Calculated properties

Ir (space group Fm-3m, no. 225), [1-12] step on the (110) surface, obtained from the unreconstructed stepped (13 11 -1) surface with single-layer steps and 13.3 Å terraces; DFT (PBEsol); step relaxation energy per period (unrelaxed minus relaxed): 121 meV; number of extra broken bonds per step period relative to the terraces (3.25 Å cutoff): 1; translational period parallel to the ledge: 4.70 Å; step height h: 1.36 Å